{"formula": "AB-type thermal TiSi₂ ALD with TiBr₄ (A) and Si₂H₆ (B) on Si-terminated C49-TiSi₂(021) (lattice constants a < c < b)", "case": "doses: 10 Pa for 2 s then 100 Pa for 10 s, with 5 s purges", "xc": "a mean-field microkinetic model on rev-vdW-DF2 (worse than guessing on published processes)", "remark": "this model missed its lab check; some by-products' volatility is assumed; no growth of TiSi2; that may be false, as this functional puts deposition too far uphill; not yet steady", "net Si growth per cycle at 100 °C [atoms/nm²]": 0.0050, "net Ti growth per cycle at 100 °C [atoms/nm²]": 0.00}
{"formula": "thermal ALD of TaSi2 on Si-terminated TaSi2(10-12) from Ta(CH3O)5, then SiH2I2", "case": "doses: 10 Pa for 2 s then 100 Pa for 10 s, with 5 s purges", "xc": "a mean-field microkinetic model on optB88-vdW//rev-vdW-DF2 (worse than guessing on published processes)", "remark": "this model missed its lab check; growth from the precursor alone may be false; the model has no sink for the precursor's carbon, so any that stays limits growth; saturation is unsure, as dense layers rebuild the surface; no growth of TaSi2, with solid SiO2 favoured; that may be false, as this functional puts deposition too far uphill", "net Si growth per cycle at 400 °C [atoms/nm²]": 0.00, "net Ta growth per cycle at 400 °C [atoms/nm²]": 0.00}
{"formula": "thermal ALD of WSi2 on Si-terminated tetragonal WSi2(112) from W((CH3)3CN)2(N(CH3)2)2, then SiHCl3, then H2", "case": "doses: 10 Pa for 2 s then 100 Pa for 10 s then 100 Pa for 10 s, with 5 s purges", "xc": "a mean-field microkinetic model on optB88-vdW//rev-vdW-DF2 (worse than guessing on published processes)", "remark": "this model missed its lab check; growth from the precursor alone may be false; the model has no sink for the precursor's carbon, so any that stays limits growth; some by-products' volatility is assumed; saturation is unsure, as dense layers rebuild the surface; no growth of WSi2, with solid Si3N4 favoured; that may be false, as this functional puts deposition too far uphill", "net Si growth per cycle at 100 °C [atoms/nm²]": 0.00, "net W growth per cycle at 100 °C [atoms/nm²]": 0.00, "net Si growth per cycle at 200 °C [atoms/nm²]": 0.00, "net W growth per cycle at 200 °C [atoms/nm²]": 0.00}